First-principles data

| compound | symmetry | case | method | refractive index at 589 nm, if that lies below the direct gap | birefringence at 589 nm, if that lies below the direct gap |
|---|---|---|---|---|---|
| tetragonal Mn$_{2}$TiO$_{4}$ | P4$_{3}$22 | gap: HSE06, wavelength: 589, thickness: 500 | r²SCAN+U with independent particles and HSE06's gap, at 589 nm | 2.25 | 0.024 |
| MgNb2O6 | Pbcn | gap: HSE06, wavelength: 589, thickness: 500 | r²SCAN with independent particles and HSE06's gap, at 589 nm | 2.18 | 0.111 |